## Mn4FePtNi4 (P4mm), (110) surface, 4.1 Å film
r2SCAN results
workfunction: 4.4 eV

## LaPSY(11-20) (R3m), 10.1 Å film
HSEsol+SOC results
workfunction: 2.6 eV

## PtScY(10-10) (P-62m), 18.3 Å film
r2SCAN results
workfunction: 2.9 eV

## NbPTa2(010) (Cmcm), 14.4 Å film
r2SCAN results
workfunction: 4.4 eV

## MnSn2Y6(10-10) (P-62m), 20.9 Å film
HISS results
workfunction: 3.2 eV

## Nb2Ru3Ti(10-10) (P-3m1), 15.2 Å film
HISS results
remark: doubtful: the cells may differ in a second way, such as a distortion that only some of them made, so their differences needn't come from the stated change
workfunction: 3.5 eV

## MoNb(110) (Pm-3m), 13.6 Å film
r2SCAN results
workfunction: 4.5 eV

## As3Se4 (R-3m), 2D slab, 1 layer
r²SCAN+rVV10 results
workfunction: 4.5 eV

## CGe (P2/m), 2D slab, 3 layers
rVV10 results
workfunction: 4.4 eV

## FePdSb4 (P21/c), (001) surface, 12.8 Å film
LDA results
workfunction: 4.3 eV

## CuSSb(010) (Pnma), 7.9 Å film
r²SCAN+D3(BJ) results
remark: doubtful
workfunction: 4.9 eV

## MgSe3Y2, thin film exposing the (001) face, about 9 Å thick (on the ordered crystal's own axes), with Sc for the outermost Y
r2SCAN results
workfunction: 2.2 eV